Task: estimate the MACE-MPA-0 (machine-learned potential) result for Cu2GaScS4 (#82).
Answer: G_Hill 19.47 GPa, VRH Young's modulus 53.33 GPa, second-order elastic constant C11 80.67 GPa, second-order elastic constant C12 60.01 GPa, second-order elastic constant C13 60.11 GPa and second-order elastic constant C33 92.01 GPa

Q: What does DFT-LDA give for Pd3Fe7 (#12) (spins ferromagnetic)?
A: The density of electronic states g(E) within roughly 0.4 eV on either side of the Fermi level is 1.000 states/eV per atom, the spin polarisation near the Fermi level is -60.75 % and the largest local spin magnetic moment μ_spin is 2.830 Bohr magnetons.

Q: What does DFT (PBEsol) give for In5GaSb5As (#156) (+1.5% biaxial strain in the (0001) plane)?
A: The mean atomic volume is 33.2 A^3/atom.

Q: What does vdW-DF-cx give for SbScO3 (#160) (remark: doubtful: it includes the strain energy of another functional's geometry)?
A: The formation energy is -2.56 eV atom⁻¹.

Task: estimate the HSE06 hybrid DFT result for dolomite (CaMgC2O6) (+1.6% uniaxial strain along [11-20], other dimensions held).
Answer: effective mass of electrons 1.51 mₑ

Task: estimate the DFT-LDA result for Cs6O2ClBr (#65).
Answer: calculated minimum direct band gap 0.446 eV

Q: What does DFT (PBEsol) give for TaAu3 (P-6m2)?
A: The a-axis length is 2.916 angstrom, the lattice parameter c is 9.317 angstrom, the mass density is 18.68 g cm⁻³ and the ⟨dNN⟩ is 2.848 angstrom.

Task: estimate the r2SCAN meta-GGA result for PtSbSe (#31).
Answer: density of electronic states g(E) within roughly 0.2 eV on either side of the Fermi level 0.487 states/eV per atom, G_Hill 31.46 GPa, VRH Young's modulus 86.01 GPa, E − E(P213) 17.26 meV/atom, VRH Poisson's ratio 0.367 and longitudinal wave velocity of the polycrystalline aggregate 3.933 km/s